Within r2SCAN on HSE06 geometries, Al on Ga's site next to Be on Ga's site in beta-Ga2O3 (C2/m) (charge +1, spin 1, on the Ga site with 4 O at a mean 1.84 Å and the Ga site with 6 O at a mean 2.00 Å, about C1 symmetry, nucleus: O with 1 Be at 1.73 Å and 2 Ga at 1.93 to 2.13 Å, 2.67 Å from the atom with the most spin) (remark: in a test radical the isotropic part was over 25% off the all-electron value) is found to have an isotropic part of the ¹⁷O hyperfine tensor of -48.7 MHz and an A_dip(¹⁷O) (A∥ = A_iso + 2A_dip) of -51.7 MHz.

Within PBEsol on r2SCAN+rVV10 geometries, a shorted capacitor of tetragonal (P4mm) BaTiO3 (001) on SrO-ended SrRuO3(001) and under Ag(001) (17 cation planes thick, ending in TiO2, cubic perovskite SrRuO3 and fcc Ag strained to fit the film, abrupt single-domain model, polarized away from the top interface, reached by spontaneous reversal from the opposite polarity) (remark: the same calculation in HSE06 missed its lab check; sensitive to spin; carriers spilled into the film in r2SCAN+rVV10, so barriers and fields reflect a pinned band edge, not the interface) is found to have a φ_Bn at the interface where P points from the electrode into the film of -0.05 eV, an electron SBH at the interface on the head side of the polarization vector of 0.01 eV, a p-type Schottky barrier with polarisation pointing away from the interface of 1.87 eV and a Φ_p (P pointing toward the interface) of 1.82 eV.

Within r²SCAN, HfB2 (hafnium diboride) (P6/mmm, No. 191) (AlB2 structure, sheared on the (0001) plane in the [1-100] direction, all other stresses zero) is found to have a length of the most stretched Hf–B bond at 17.5% shear strain of 2.785 Å and a length of the most stretched Hf–B bond at 21% shear strain of 2.848 Å.

Within HSE, the B–vacancy complex (B_Mg–V_O) in MgO (magnesium monoxide) (Fm-3m, No. 225) (charge 0, spin 1/2, about Cs symmetry, nucleus: O with 1 B at 1.50 Å and 5 Mg at 2.09 to 2.40 Å, 1.5 Å from the atom with the most spin, mean of 2 alike) is found to have an integrated p spin density inside the atomic PAW sphere of 0.014 electrons.